We ran r²SCAN on an O atom (neighbours Ga at 1.82 Å (which has 4 O), Zn at 1.90 Å (4 O), Ga at 1.92 Å (3 O); 3.29 Å from the defect) at an O vacancy holding one H (charge -1; as H on metal; the missing O was bonded to 1 In and 2 Ga; nearest metals Ga at 1.7 Å, In at 1.8 Å, Ga at 2.3 Å, Ga at 3.2 Å and Ga at 3.3 Å) in In-Ga-Zn oxide (amorphous, 1:4:1 metal atomic ratio) (remark: not checked against measurements; a learned potential made the glass; metals trap two of the electrons, and in HSE06 such forms are almost never as stable as charge +1; without the cell's charged background, about 0.2 eV higher per unit of positive charge; with the core hole its sign may differ) and found that its initial-state O 1s binding-energy shift (relative to its element's mean in the defect-free film) is -0.43 eV and its initial-state O 1s binding-energy shift (relative to the same atom without the defect) is -0.45 eV.
We ran r²SCAN on an O atom (bonded to 1 In and 2 Ga; 3.89 Å from the defect) at interstitial H (charge -1; as H on metal; nearest metals Zn at 1.8 Å, In at 1.9 Å, Zn at 2.8 Å, Ga at 3.0 Å and Zn at 3.2 Å) in In-Ga-Zn oxide (amorphous, 1:2:1 metal atomic ratio) (remark: not checked against measurements; a learned potential made the glass; usually not the lowest form at this charge; includes a lasting rearrangement of the glass; without the cell's charged background, about 0.2 eV higher per unit of positive charge; with the core hole its sign may differ) and found that its initial-state O 1s binding-energy shift (relative to its element's mean in the defect-free film) is -0.05 eV and its initial-state O 1s binding-energy shift (relative to the same atom without the defect) is -0.02 eV.
We ran r²SCAN on an O atom (bonded to 1 In and 3 Zn; 2.84 Å from the defect) at an O vacancy (charge 0; the missing O was bonded to 1 In, 1 Ga and 1 Zn; nearest metals Zn at 2.2 Å, In at 2.2 Å, Ga at 2.6 Å, Zn at 3.2 Å and Zn at 3.3 Å) in amorphous InGaZnO4 of low density (5.53 g/cm³) (remark: not checked against measurements; a learned potential made the glass; it may ionize in a larger cell; with the core hole its sign may differ) and found that its initial-state O 1s binding-energy shift (relative to its element's mean in the defect-free film) is 0.11 eV and its initial-state O 1s binding-energy shift (relative to the same atom without the defect) is 0.16 eV.
We ran r²SCAN on an O atom (bonded to 1 In, 1 Ga and 2 Zn; 3.83 Å from the defect) at interstitial H (charge -1; as H on metal; nearest metals Ga at 1.5 Å, Ga at 2.3 Å, Zn at 2.5 Å, Zn at 3.0 Å and Ga at 3.1 Å) in amorphous In-Ga-Zn oxide (In:Ga:Zn = 1:1:4) (remark: not checked against measurements; a learned potential made the glass; usually not the lowest form at this charge; without the cell's charged background, about 0.2 eV higher per unit of positive charge; with the core hole its sign may differ) and found that its initial-state O 1s binding-energy shift (relative to its element's mean in the defect-free film) is -0.01 eV and its initial-state O 1s binding-energy shift (relative to the same atom without the defect) is -0.12 eV.
When an O atom (bonded to 2 In and 2 Zn; 2.75 Å from the defect) at an O vacancy holding one H (charge -1; as H on metal; the missing O was bonded to 3 In and 1 Zn; nearest metals In at 1.7 Å, Zn at 2.0 Å, Zn at 2.2 Å, Zn at 2.7 Å and Zn at 3.0 Å) in amorphous indium-zinc oxide (1:3 In:Zn) is calculated with r²SCAN (remark: not checked against measurements; a learned potential made the glass; it may ionize in a larger cell; metals trap two of the electrons, and in HSE06 such forms are almost never as stable as charge +1; without the cell's charged background, about 0.2 eV higher per unit of positive charge; with the core hole its sign may differ), the initial-state O 1s binding-energy shift (relative to its element's mean in the defect-free film) is 0.28 eV and the initial-state O 1s binding-energy shift (relative to the same atom without the defect) is 0.28 eV.
We ran r²SCAN on an O atom (bonded to 3 Ga; 2.92 Å from the defect) at interstitial H (charge -1; as a hydroxyl; nearest metals Ga at 2.5 Å, Zn at 2.5 Å, Ga at 2.6 Å, In at 3.0 Å and Zn at 3.4 Å) in In-Ga-Zn oxide (amorphous, 1:3:2 metal atomic ratio) (remark: not checked against measurements; a learned potential made the glass; metals trap two of the electrons, and in HSE06 such forms are almost never as stable as charge +1; without the cell's charged background, about 0.2 eV higher per unit of positive charge; with the core hole its sign may differ) and found that its initial-state O 1s binding-energy shift (relative to its element's mean in the defect-free film) is 0.28 eV and its initial-state O 1s binding-energy shift (relative to the same atom without the defect) is -0.28 eV.
We ran r²SCAN on an O atom (bonded to 3 Ga; 2.91 Å from the defect) at an O vacancy (charge +2; the missing O was bonded to 1 In and 2 Ga; nearest metals Ga at 2.0 Å, In at 2.4 Å, Ga at 2.5 Å, Ga at 3.4 Å and Ga at 3.7 Å) in amorphous indium-gallium oxide (1:5 In:Ga) (remark: not checked against measurements; a learned potential made the glass; the structure isn't a minimum in HSE06; includes a lasting rearrangement of the glass; without the cell's charged background, about 0.2 eV higher per unit of positive charge; with the core hole its sign may differ) and found that its initial-state O 1s binding-energy shift (relative to its element's mean in the defect-free film) is 0.81 eV and its initial-state O 1s binding-energy shift (relative to the same atom without the defect) is 0.40 eV.
When an O atom (bonded to 1 In and 2 Ga; 2.62 Å from the defect) at interstitial H (charge -1; as H on metal; nearest metals Ga at 1.7 Å, In at 2.0 Å, Ga at 3.3 Å, In at 3.3 Å and In at 3.4 Å) in amorphous indium-gallium oxide (1:1 In:Ga) is calculated with r²SCAN (remark: not checked against measurements; a learned potential made the glass; usually not the lowest form at this charge; without the cell's charged background, about 0.2 eV higher per unit of positive charge; with the core hole its sign may differ), the initial-state O 1s binding-energy shift (relative to its element's mean in the defect-free film) is 0.13 eV and the initial-state O 1s binding-energy shift (relative to the same atom without the defect) is -0.29 eV.
We ran r²SCAN on an O atom (bonded to 2 In and 2 Zn; 2.86 Å from the defect) at an O vacancy (charge +2; the missing O was bonded to 3 In and 1 Zn; nearest metals In at 2.3 Å, Zn at 2.5 Å, In at 2.7 Å, In at 3.2 Å and In at 3.3 Å) in amorphous indium-zinc oxide (1:2 In:Zn) (remark: not checked against measurements; a learned potential made the glass; without the cell's charged background, about 0.2 eV higher per unit of positive charge; with the core hole its sign may differ) and found that its initial-state O 1s binding-energy shift (relative to its element's mean in the defect-free film) is 0.42 eV and its initial-state O 1s binding-energy shift (relative to the same atom without the defect) is 0.30 eV.
When an O atom (neighbours Ga at 1.84 Å (which has 4 O), Zn at 1.91 Å (4 O), In at 2.12 Å (5 O)) in amorphous In-Ga-Zn oxide (In:Ga:Zn = 1:1:2) (defect-free, quenched sample 3) is calculated with r²SCAN (remark: not checked against measurements; a learned potential made the glass), the initial-state O 1s binding-energy shift (relative to its element's mean in the defect-free film) is -0.76 eV.
We ran r²SCAN on an O atom (bonded to 1 In, 1 Ga and 1 Zn; 2.97 Å from the defect) at an O vacancy holding one H (charge +1; as H on metal; the missing O was bonded to 2 In and 2 Zn; nearest metals Zn at 1.8 Å, In at 2.2 Å, Zn at 2.6 Å, In at 3.1 Å and Ga at 3.1 Å) in In-Ga-Zn oxide (amorphous, 3:1:1 metal atomic ratio) (remark: not checked against measurements; a learned potential made the glass; without the cell's charged background, about 0.2 eV higher per unit of positive charge; with the core hole its sign may differ) and found that its initial-state O 1s binding-energy shift (relative to its element's mean in the defect-free film) is -0.24 eV and its initial-state O 1s binding-energy shift (relative to the same atom without the defect) is -0.04 eV.
When an O atom (bonded to 1 In and 3 Zn; 3.64 Å from the defect) at interstitial H (charge -1; as H on metal; nearest metals Zn at 1.6 Å, Zn at 1.9 Å, Zn at 2.8 Å, Zn at 3.0 Å and In at 3.1 Å) in amorphous In-Ga-Zn oxide (In:Ga:Zn = 2:1:3) is calculated with r²SCAN (remark: not checked against measurements; a learned potential made the glass; the structure isn't a minimum in HSE06; usually not the lowest form at this charge; without the cell's charged background, about 0.2 eV higher per unit of positive charge; with the core hole its sign may differ), the initial-state O 1s binding-energy shift (relative to its element's mean in the defect-free film) is 0.14 eV and the initial-state O 1s binding-energy shift (relative to the same atom without the defect) is 0.11 eV.
We ran r²SCAN on an O vacancy holding one H (charge -1; with two electrons trapped on metals) in amorphous indium-gallium oxide (3:1 In:Ga) (remark: not checked against measurements; a learned potential made the glass; without the cell's charged background, about 0.2 eV higher per unit of positive charge; with the core hole its sign may differ; most sites may ionize in a larger cell; some sites include a lasting rearrangement of the glass; most sites are probably less stable than at charge +1) and found that its initial-state O 1s binding-energy shift (averaged over the O within 4 Å of the defect, relative to the same atoms without it, mean over 9 sites) is -0.07 eV, its initial-state O 1s binding-energy shift (averaged over the O within 4 Å of the defect, relative to the same atoms without it, lowest of 9 sites) is -0.23 eV and its initial-state O 1s binding-energy shift (averaged over the O within 4 Å of the defect, relative to the same atoms without it, highest of 9 sites) is 0.26 eV.
When an O atom (bonded to 3 In and 1 Zn; to 4 In without the defect; 3.13 Å from the defect) at an O vacancy holding one H (charge +1; as H on metal; the missing O was bonded to 4 In; nearest metals In at 2.0 Å, In at 2.2 Å, In at 2.8 Å, In at 3.0 Å and In at 3.6 Å) in amorphous indium-zinc oxide (5:1 In:Zn) is calculated with r²SCAN (remark: not checked against measurements; a learned potential made the glass; without the cell's charged background, about 0.2 eV higher per unit of positive charge; with the core hole its sign may differ), the initial-state O 1s binding-energy shift (relative to its element's mean in the defect-free film) is -0.37 eV and the initial-state O 1s binding-energy shift (relative to the same atom without the defect) is 0.01 eV.
We ran r²SCAN on an O atom (bonded to 2 Ga and 1 Zn; 3.06 Å from the defect) at an O vacancy holding one H (charge -1; as H on metal; the missing O was bonded to 1 Ga and 3 Zn; nearest metals Ga at 1.5 Å, Zn at 1.7 Å, Zn at 1.8 Å, Zn at 2.0 Å and Ga at 3.3 Å) in amorphous gallium-zinc oxide (1:1 Ga:Zn) (remark: not checked against measurements; a learned potential made the glass; metals trap two of the electrons, and in HSE06 such forms are almost never as stable as charge +1; without the cell's charged background, about 0.2 eV higher per unit of positive charge; with the core hole its sign may differ) and found that its initial-state O 1s binding-energy shift (relative to its element's mean in the defect-free film) is -0.12 eV and its initial-state O 1s binding-energy shift (relative to the same atom without the defect) is -0.27 eV.
When an O atom (bonded to 4 In; 3.82 Å from the defect) at an O vacancy holding one H (charge -1; as H on metal; the missing O was bonded to 1 Ga and 2 Zn; nearest metals Zn at 2.0 Å, Zn at 2.0 Å, Ga at 2.1 Å, In at 2.6 Å and Ga at 3.3 Å) in amorphous In-Ga-Zn oxide (In:Ga:Zn = 5:1:3) is calculated with r²SCAN (remark: not checked against measurements; a learned potential made the glass; metals trap two of the electrons, and in HSE06 such forms are almost never as stable as charge +1; without the cell's charged background, about 0.2 eV higher per unit of positive charge; with the core hole its sign may differ), the initial-state O 1s binding-energy shift (relative to its element's mean in the defect-free film) is 0.08 eV and the initial-state O 1s binding-energy shift (relative to the same atom without the defect) is -0.13 eV.
When an O atom (bonded to 4 In; 2.49 Å from the defect) at an O vacancy (charge 0; the missing O was bonded to 4 In; nearest metals In at 1.7 Å, In at 1.9 Å, In at 2.4 Å, In at 2.7 Å and In at 3.5 Å) in In-Ga-Zn oxide (amorphous, 4:1:1 metal atomic ratio) is calculated with r²SCAN (remark: not checked against measurements; a learned potential made the glass; with the core hole its sign may differ), the initial-state O 1s binding-energy shift (relative to its element's mean in the defect-free film) is 0.04 eV and the initial-state O 1s binding-energy shift (relative to the same atom without the defect) is 0.21 eV.
When an O atom (bonded to 2 Ga; to 2 Ga and 1 Zn without the defect; 2.67 Å from the defect) at interstitial H (charge -1; as H on metal; nearest metals Ga at 1.6 Å, Zn at 1.7 Å, Ga at 2.5 Å, Ga at 3.0 Å and In at 3.0 Å) in In-Ga-Zn oxide (amorphous, 2:3:1 metal atomic ratio) is calculated with r²SCAN (remark: not checked against measurements; a learned potential made the glass; usually not the lowest form at this charge; includes a lasting rearrangement of the glass; without the cell's charged background, about 0.2 eV higher per unit of positive charge; with the core hole its sign may differ), the initial-state O 1s binding-energy shift (relative to its element's mean in the defect-free film) is -0.87 eV and the initial-state O 1s binding-energy shift (relative to the same atom without the defect) is -0.31 eV.
When an O atom (bonded to 1 Ga and 2 Zn; 3.38 Å from the defect) at an O vacancy holding one H (charge -1; as H on metal; the missing O was bonded to 1 In and 2 Ga; nearest metals Ga at 1.9 Å, In at 2.0 Å, Ga at 2.7 Å, Zn at 3.1 Å and Zn at 3.3 Å) in In-Ga-Zn oxide (amorphous, 2:1:1 metal atomic ratio) is calculated with r²SCAN (remark: not checked against measurements; a learned potential made the glass; it may ionize in a larger cell; metals trap two of the electrons, and in HSE06 such forms are almost never as stable as charge +1; without the cell's charged background, about 0.2 eV higher per unit of positive charge; with the core hole its sign may differ), the initial-state O 1s binding-energy shift (relative to its element's mean in the defect-free film) is -0.45 eV and the initial-state O 1s binding-energy shift (relative to the same atom without the defect) is 0.08 eV.
When an O atom (bonded to 1 In, 2 Ga and 1 Zn; 3.40 Å from the defect) at an O vacancy holding two H (charge 0; as two H on metals; the missing O was bonded to 2 In, 1 Ga and 1 Zn; nearest metals Zn at 1.9 Å, In at 2.2 Å, Ga at 2.3 Å, In at 2.6 Å and Zn at 3.1 Å) in In-Ga-Zn oxide (amorphous, 2:1:2 metal atomic ratio) is calculated with r²SCAN (remark: not checked against measurements; a learned potential made the glass; includes a lasting rearrangement of the glass; with the core hole its sign may differ), the initial-state O 1s binding-energy shift (relative to its element's mean in the defect-free film) is 0.27 eV and the initial-state O 1s binding-energy shift (relative to the same atom without the defect) is 0.08 eV.
When an O atom (bonded to 2 In and 1 Zn; to 3 In and 1 Zn without the defect; 2.57 Å from the defect) at an O vacancy holding one H (charge -1; as H on metal; the missing O was bonded to 1 In, 1 Ga and 2 Zn; nearest metals Ga at 1.7 Å, Zn at 2.1 Å, In at 2.5 Å, Zn at 2.9 Å and Zn at 3.5 Å) in amorphous In-Ga-Zn oxide (In:Ga:Zn = 4:2:3) is calculated with r²SCAN (remark: not checked against measurements; a learned potential made the glass; it may ionize in a larger cell; metals trap two of the electrons, and in HSE06 such forms are almost never as stable as charge +1; without the cell's charged background, about 0.2 eV higher per unit of positive charge; with the core hole its sign may differ), the initial-state O 1s binding-energy shift (relative to its element's mean in the defect-free film) is 0.47 eV and the initial-state O 1s binding-energy shift (relative to the same atom without the defect) is -0.04 eV.
When an O atom (bonded to 3 In; 3.16 Å from the defect) at an O vacancy (charge 0; the missing O was bonded to 2 In and 2 Zn; nearest metals In at 1.4 Å, Zn at 2.2 Å, Zn at 2.6 Å, Zn at 2.6 Å and In at 2.7 Å) in amorphous In-Ga-Zn oxide (In:Ga:Zn = 5:1:6) is calculated with r²SCAN (remark: not checked against measurements; a learned potential made the glass; with the core hole its sign may differ), the initial-state O 1s binding-energy shift (relative to its element's mean in the defect-free film) is -0.33 eV and the initial-state O 1s binding-energy shift (relative to the same atom without the defect) is -0.31 eV.
When an O atom (bonded to 4 Ga; to 3 Ga without the defect; 3.27 Å from the defect) at an O vacancy (charge +2; the missing O was bonded to 3 Ga; nearest metals Ga at 2.0 Å, Ga at 2.1 Å, Ga at 2.7 Å, Ga at 3.0 Å and Ga at 3.0 Å) in amorphous Ga2O3 is calculated with r²SCAN (remark: not checked against measurements; a learned potential made the glass; without the cell's charged background, about 0.2 eV higher per unit of positive charge; with the core hole its sign may differ), the initial-state O 1s binding-energy shift (relative to its element's mean in the defect-free film) is -0.23 eV and the initial-state O 1s binding-energy shift (relative to the same atom without the defect) is 0.14 eV.
When an O atom (bonded to 2 In and 1 Ga; 2.52 Å from the defect) at an O vacancy holding one H (charge -1; as H on metal; the missing O was bonded to 3 In and 1 Ga; nearest metals Ga at 1.6 Å, In at 1.7 Å, In at 2.3 Å, In at 2.5 Å and Ga at 3.7 Å) in In-Ga-Zn oxide (amorphous, 3:2:1 metal atomic ratio) is calculated with r²SCAN (remark: not checked against measurements; a learned potential made the glass; it may ionize in a larger cell; metals trap two of the electrons, and in HSE06 such forms are almost never as stable as charge +1; without the cell's charged background, about 0.2 eV higher per unit of positive charge; with the core hole its sign may differ), the initial-state O 1s binding-energy shift (relative to its element's mean in the defect-free film) is -0.15 eV and the initial-state O 1s binding-energy shift (relative to the same atom without the defect) is -0.09 eV.
When an O atom (bonded to 3 Ga; 3.58 Å from the defect) at interstitial H (charge +1; as a hydroxyl; nearest metals Ga at 2.3 Å, Ga at 2.4 Å, Ga at 2.5 Å, Ga at 2.5 Å and Ga at 3.1 Å) in amorphous gallium-zinc oxide (5:1 Ga:Zn) is calculated with r²SCAN (remark: not checked against measurements; a learned potential made the glass; without the cell's charged background, about 0.2 eV higher per unit of positive charge; with the core hole its sign may differ), the initial-state O 1s binding-energy shift (relative to its element's mean in the defect-free film) is 0.45 eV and the initial-state O 1s binding-energy shift (relative to the same atom without the defect) is 0.36 eV.
We ran r²SCAN on an O atom (bonded to 2 Ga and 1 Zn; 2.82 Å from the defect) at interstitial H (charge +1; as a hydroxyl; nearest metals Zn at 2.4 Å, Zn at 2.6 Å, In at 2.7 Å, In at 2.7 Å and In at 2.8 Å) in In-Ga-Zn oxide (amorphous, 2:2:1 metal atomic ratio) (remark: not checked against measurements; a learned potential made the glass; without the cell's charged background, about 0.2 eV higher per unit of positive charge; with the core hole its sign may differ) and found that its initial-state O 1s binding-energy shift (relative to its element's mean in the defect-free film) is 0.69 eV and its initial-state O 1s binding-energy shift (relative to the same atom without the defect) is 0.12 eV.
We ran r²SCAN on an O atom (bonded to 1 Ga and 3 Zn; 3.90 Å from the defect) at an O vacancy (charge +2; the missing O was bonded to 1 In and 2 Zn; nearest metals In at 2.1 Å, Zn at 2.3 Å, Zn at 3.0 Å, Ga at 3.3 Å and Zn at 3.4 Å) in amorphous In-Ga-Zn oxide (In:Ga:Zn = 1:3:6) (remark: not checked against measurements; a learned potential made the glass; without the cell's charged background, about 0.2 eV higher per unit of positive charge; with the core hole its sign may differ) and found that its initial-state O 1s binding-energy shift (relative to its element's mean in the defect-free film) is 0.60 eV and its initial-state O 1s binding-energy shift (relative to the same atom without the defect) is 0.07 eV.
We ran r²SCAN on an O atom (bonded to 3 In and 1 Ga; 3.81 Å from the defect) at interstitial H (charge +1; as a hydroxyl; nearest metals In at 2.6 Å, In at 2.6 Å, In at 2.7 Å, Ga at 2.8 Å and Ga at 2.9 Å) in In-Ga-Zn oxide (amorphous, 3:1:2 metal atomic ratio) (remark: not checked against measurements; a learned potential made the glass; without the cell's charged background, about 0.2 eV higher per unit of positive charge; with the core hole its sign may differ) and found that its initial-state O 1s binding-energy shift (relative to its element's mean in the defect-free film) is 0.48 eV and its initial-state O 1s binding-energy shift (relative to the same atom without the defect) is 0.11 eV.